Calculated properties

Compound	System	Theory	Remark	Result
reaction Pt(CH3)3Cp(g) + 8 NH3(g) → Pt(s) + 8 HCN(g) + 15 H2(g)	-	ωB97M(2) with measured sublimation enthalpies	the same calculation in ωB97M-V missed its lab check	reaction enthalpy at 298 K 12.96 eV
the reaction RuF5* → RuF4* + F* on Al-terminated RuAl(100) precovered with 5.6 CH3 per nm²	1.07 nm² cell	harmonic transition-state theory on rev-vdW-DF2	this method missed its lab check on clean surfaces' barriers; the layer rearranges into a higher form than its reference, and a lower one may exist	log10 of the forward rate constant in s⁻¹ at 200 °C 7.4; log10 of the forward rate constant in s⁻¹ at 300 °C 8.4; log10 of the forward rate constant in s⁻¹ at 400 °C 9.2; lg(k_rev/s⁻¹) at 300 °C, site-normalised, unit coverages -6.0